DFT results

| Formula | Symmetry | Method | Theoretical electronic band gap [eV] |
|---|---|---|---|
| triclinic Rb2Sb4S7 | P-1 | r²SCAN+rVV10 | 2.22 |
| Sr3AcV2O8 | C2 | r²SCAN+U | 0.41 |
| MgZnNiTi3O9 | P3 | HSE06 | 4.51 |
| orthorhombic lithium hydrazinium fluoroberyllate | Pna21 | r2SCAN | 6.30 |